We ran r2SCAN on Pd5GaBi (space group P4/mmm) and found that its cell volume per atom is 17 Å3/atom.

We ran perturbation theory (r2SCAN) on Cu2ZnSiTe2S2 (space group C2) and found that its ε_inf specified in the AMSET settings is 8.8.

We ran r2SCAN on intermetallic Y3IrGa3 (space group C2/m) and found that its E_form is -0.8 eV per atom.

We ran Eliashberg theory (on r2SCAN's linear response, with PBEsol's spin-orbit correction) on RhHgTl3 (space group Pm-3m) and found that its λ × mean-squared phonon energy from r2SCAN (SOC correction included, if any) is 31 meV² and its logarithmic average phonon frequency ω_log in r2SCAN, including any spin-orbit correction is 4.1 meV.